formula & symmetry & functional & volume [Å³ per atom] \\
\hline
RuGaF$_6$ & R$\bar{3}$ & SevenNet-l3i5 (machine-learned potential) & 12.8 \\
NaKMg$_2$BiSb & Aem2 & PET-MAD-S 1.6 (machine-learned potential) & 30.5 \\
CaHOBr & P6$_3$mc & r2SCAN & 17.4 \\
ZrTaSnTe6 & Cm & rVV10 & 31.7 \\